Computed values

Calculations on the gas-phase ion-pair dissociation e⁻ + MoBr$_2$ → MoBr⁺ + Br⁻ + e⁻ with r²SCAN-D4//ωB97X-D3(BJ) (remark: not checked against measurements) yield a thermochemical threshold E$_{th}$(0 K) of 8.27 eV.